DFT results

Crystal  Symmetry  System  Method  Formation energy with the Fermi level at midgap [eV]
CuNbO3 (copper niobium oxide)  C2/m  C_O defect, site 4i at 0.13 0 0.44, in the growth that favours it most  r2SCAN with HSE06 band edges  6.53
BaLa2PtO5 (barium lanthanum platinum oxide)  P4/mbm  Mn_Pt defect, in the growth that favours it most  r2SCAN with HSE06 band edges  1.44
Bi7Nb3O18 (bismuth niobium oxide)  P1  Ti_Nb defect, site 1a at 0.43 0.96 0.41, in the growth that favours it most  r2SCAN with HSE06 band edges  0.13
Al2(CN2)3  R-3c  Ti_Al defect, in equilibrium with the phases into which the crystal would decompose  r2SCAN with HSE06 band edges  0.72